Simulation summary

With LDA+U+SOC, we obtain for rhombohedral CsTmO2 in R-3m, No. 166 a net magnetic moment μ of 0.45 μ_B/atom.
With DFT (PBEsol), we obtain for orthorhombic MnCoSi in Pnma, No. 62 a net magnetic moment μ of 1.07 μ_B/atom.
Experiment gives MnCoGe (P63/mmc) a saturation moment per atom of 0.9 μB (Ni2In type). Calculations on hexagonal MnCoGe in P6_3/mmc, No. 194 with PBEsol+SOC yield a net magnetic moment μ of 0.95 μ_B/atom.
With DFT (r2SCAN), we obtain for tetragonal MgMnSe2 in P4/nmm, No. 129 ((4+4) SL) (remark: not the ground state) a net magnetic moment μ of 1.25 μ_B/atom.
Calculations on orthorhombic Ru2NiPt8Au in Pmm2, No. 25 ((1+1) SL) with HISS yield a net magnetic moment μ of 0.84 μ_B/atom.
In experiments on NiPt (disordered, Fm-3m), the saturation moment per atom is 0.25 μB (disordered, vibrating sample magnetometer). With DFT (PBEsol), we obtain for CuAu-type NiPt a net magnetic moment μ of 0.50 μ_B/atom.
With DFT (PBEsol), we obtain for KRbTiCl5 in Pmm2 (2 + 2 superlattice) a net magnetic moment μ of 0.12 μ_B/atom.
With HLE17, we obtain for cubic MgZrCo4 in F-43m, No. 216 a net magnetic moment μ of 0.66 μ_B/atom.
Calculations on Y2FeAu in P4/mmm with MVS (remark: doubtful) yield a net magnetic moment μ of 0.48 μ_B/atom.
Calculations on orthorhombic FeCoPt2 in Pmm2, No. 25 with LDA (VWN) yield a net magnetic moment μ of 1.30 μ_B/atom.
Calculations on MnVFeSi in I-4m2 (3 + 3 superlattice) with rMS-RPBEl yield a net magnetic moment μ of 1.07 μ_B/atom.
With DFT (r2SCAN), we obtain for monoclinic PtRhCo8 in P2_1/m, No. 11 ((2+2) SL) a net magnetic moment μ of 1.61 μ_B/atom.